First-principles data

| crystal | space group | case | theory | electronic density of states near the Fermi level (within about 0.4 eV) [states/eV per atom] |
|---|---|---|---|---|
| PtTe | R-3m | at a (0001) biaxial strain of +1% | optB88-vdW | 0.488 |